Within optB88-vdW//rev-vdW-DF2, CH₂CHCH* → C₂H₂* + CH₂* on Al-terminated Ni₂Al₃(101̄1) (remark: the same calculation in rev-vdW-DF2 missed its lab check) is found to have a forward activation barrier from the adsorbed reactant of 1.12 eV.

*CHCHCHCHC → *CCHCHCHC + *H over Pt(111) was studied in optB88-vdW//rev-vdW-DF2 (remark: the same calculation in rev-vdW-DF2 missed its lab check), where its forward activation barrier from the adsorbed reactant equals 0.63 eV.

Within rev-vdW-DF2, scission of surface-bound SiCl₂N(CH₃)₂ into surface-bound N(CH₃)₂ and SiCl₂ on the Co/Si termination of CoSi₂(110) (remark: this method missed its lab check) is found to have a forward activation barrier from the adsorbed reactant of 0.67 eV.

MoF₆* → MoF₅* + F* over Si-terminated tetragonal MoSi₂(112) in the presence of 6.5 CH₃ per nm² (cell cross-section 1.24 nm^2) was studied in optB88-vdW//rev-vdW-DF2 (remark: the same calculation in rev-vdW-DF2 missed its lab check on clean surfaces' barriers; the surface itself rearranges; the layer rearranges into a higher form than its reference, and a lower one may exist; the layer has a lower arrangement that the search missed; the saddle has no imaginary mode on a rigid slab; may include a further rebuilding of the surface; the saddle is mainly another motion than the bond's breaking), where its forward activation barrier from the adsorbed reactant equals 0.49 eV.